Computed values

According to HSE, Ca₃Sc₃Si₂TaO₁₄ [#150] has a calculated smallest direct gap of 6.300 eV.
At the PBEsol0 level, HgZn₅Se₂Te₄ [#156] shows a calculated smallest direct gap of 1.340 eV.
According to BEEF-vdW, Sb₂STe₂ [#10] has a calculated smallest direct gap of 0.441 eV.
According to r²SCAN, VS2H [R3m] (+2% uniaxial strain along [1-100]) has a calculated smallest direct gap of 2.245 eV.
According to HSE, NaLi₂AcBi₂ [#164] has a calculated smallest direct gap of 1.365 eV.
According to GW (G0W0 from HSE06), Sb₇O₅F₁₁ [#5] has a calculated smallest direct gap of 5.894 eV.
According to EV93, SrAu₂GeS₄ [#23] has a calculated smallest direct gap of 1.100 eV.
At the DD-r2SCANH level, Cs₂PdO₂ [#71] shows a calculated smallest direct gap of 2.959 eV.
According to GW (G0W0 from r2SCAN), MgSbTe₂Br [#12] has a calculated smallest direct gap of 2.207 eV.
At the r2SCANh level, scheelite-type barium tungsten oxide [#88] (sheared by +6.75% between the [001] and [110] axes) shows a calculated smallest direct gap of 6.122 eV.
According to PBEsol+D3, Zn₃Si₂GeP₆ [#5] has a calculated smallest direct gap of 0.653 eV.
According to SOGGA11, Hg₂Cd₃Se₄Te [#44] ((100) biaxial strain, ε = -2%) has a calculated smallest direct gap of 0.726 eV.
According to TM, SnGeP4Te8 [C2/m] (on the lattice of SnGeAs4Te8) (remark: doubtful: a control may not isolate what it is meant to, or may not be quite as described) has a calculated smallest direct gap of 0.154 eV.
According to MS-PBEl, HfPtO₄ [#65] (P2/m symmetry prior to optimization) has a calculated smallest direct gap of 0.809 eV.
At the MS1 level, Mg2Zn3S5 [I-4m2] (on the lattice of Mg2Cd3S5) shows a calculated smallest direct gap of 2.509 eV.
At the PBE0 level, HfSiO4 [Cmmm] (on the lattice of TiSiO4) shows a calculated smallest direct gap of 4.129 eV.
At the GGA-PBEsol level, Sr₂Ca₂Sb₂S [#139] shows a calculated smallest direct gap of 1.012 eV.
At the r²SCAN level, In₂Ga₃P₄Sb [#8] (uniaxial strain ∥ [010]: +2.4%, transverse dimensions constant) shows a calculated smallest direct gap of 0.985 eV.
At the RS-DDH level, Hf4Se5S3 [Pm] (Pm order with 46% unlike pairs) shows a calculated smallest direct gap of 1.248 eV.
According to B3PW91, strontium molybdate(VI) [#141] has a calculated smallest direct gap of 5.851 eV.
At the r2SCANh level, C₃₄H₄₂N₆NiS₄ [#2] (at 1 GPa) shows a calculated smallest direct gap of 1.213 eV.
At the DFT-LDA level, mercury(I) iodide [#139] shows a calculated smallest direct gap of 1.988 eV.
According to revPBE0, Rb₃Cs₃Cd₆AsP₅ [#157] ([11̄00] axis strained uniaxially by -1.5%) has a calculated smallest direct gap of 1.502 eV.
At the GW (G0W0 from PBEsol) level, Mg2ZrTiO6 [R3] (+1.2% biaxial strain in the (11-20) plane) shows a calculated smallest direct gap of 5.789 eV.